Simulation summary

With PBEsol on r2SCAN+rVV10 geometries, we obtain for a freestanding (101)-oriented ZrO2 thin film 8 cation layers thick, cut from the ferroelectric orthorhombic Pca2_1 phase (polarization axis c, -3% applied biaxial strain, adsorbate-free, faces identified by their as-cleaved polarity) (remark: not checked against measurements) a parent-crystal energy at the film's strain, referenced to the bulk monoclinic P21/c phase at zero strain of 113.3 meV per cation.
Calculations on a vacuum-separated HfO2 (111) slab containing 5 cation planes and constructed from the cubic structure (space group Fm-3m) (at -3% biaxial strain, bare, held to its symmetry) with one-shot HSE06 on r2SCAN+rVV10 orbitals and geometries (remark: not checked against measurements) yield a parent-crystal energy at the film's strain, referenced to the bulk monoclinic P21/c phase at zero strain of 304.4 meV per cation.
Calculations on an unsupported (010) nanosheet comprising 6 cationic layers of antipolar Pbca-Hf0.5Zr0.5O2 (orientation given for a 10.0 Å × 5.2 Å × 5.1 Å cell, alternating hafnium and zirconium planes, biaxial strain ε = +3%, bare surfaces) with LDA on r2SCAN+rVV10 geometries (remark: not checked against measurements) yield a parent-crystal energy at the film's strain, referenced to the bulk monoclinic P21/c phase at zero strain of 145.2 meV per cation.